DFT results

At the vdW-DF3-opt1 level, a freestanding sheet of SnGaTe in R-3m, No. 166 (1L) shows an energy of formation of -0.09 eV per atom.

At the r2SCAN level, NiPt₅ in Cmmm, No. 65 shows a density of states within about 0.2 eV of the Fermi level of 1.285 states/eV per atom, a spin polarisation near the Fermi level of -31.88 % and a largest spin moment on one atom of 1.101 μB.

According to r2SCAN, Cr substituting for Mn (Cr_Mn) in MnLiO₄ in Cmcm, No. 63 (with 16.7% chromium) has a net spin moment of the cell of 1 μB and a largest spin moment on one atom of 0.464 μB.

At the HSE03 level, a (010) film of TiRu3Al2 (about 13 Å thick ({110} on the underlying cubic axes), with Ag for the outermost Al) shows a density of states within about 0.2 eV of the Fermi level of 0.587 states/eV per atom.

At the LDA level, Bi substituting for Te (Bi_Te) in 2H-WTe₂ in P6₃/mmc, No. 194 (1 out of 16) (remark: doubtful: it includes the strain energy of another functional's geometry) shows a substitution energy of 1.59 eV.

According to HSE06, a neutral S interstitial (Sᵢ) in ZnCd₅STe₅ in Pmm2, No. 25 (simulation box of 24 atoms) has a largest shift of a host atom of 0.733 Å.

At the MACE-MPA-0 (machine-learned potential) level, FeMn₃B₃C in Pm, No. 6 shows a bulk modulus of 231 GPa.

According to r2SCAN, CdAgCuI₄ in C2, No. 5 has a hole mass (harmonic mean over directions) of 0.754 m_e and an energy of mixing from Ag2CdI4 and Cu2CdI4 in the I-42m structure of -1.073 meV/atom.

According to HSE06, CuPt₃Ni₂Co₄ in Cm, No. 8 has a net moment of 1.12 μB per atom.

At the MN15-L level, Mo substituting for vanadium (Mo_V) in VO₂(R) (1 out of 8) shows a density of states within about 0.4 eV of the Fermi level of 0.371 states/eV per atom, a spin polarisation near the Fermi level of 99.99 %, a net spin moment of the cell of 9 μB and a largest spin moment on one atom of 1.554 μB.

According to PBEsol, the (110) surface of ZnCa in Pm-3m, No. 221 (d_slab = 10.2 Å) has a work function of 3.12 eV.

At the optB86b-vdW level, SnGeSe₂Te₂ in P1, No. 1 (remark: doubtful: it includes the strain energy of another functional's geometry) shows an energy of formation of -0.13 eV per atom.